4H-SiC, Pt_i center, 4H crystal, uncharged defect
functional: PBEsol
remark: from a small supercell, whose images affect the defect strongly
minimum principal value of the onsite force-constant tensor Φii of the platinum atom: 13.0 eV/Å²
on-site IFC of Pt (intermediate axis): 30.7 eV/Å²
on-site IFC of Pt (stiffest axis): 48.3 eV/Å²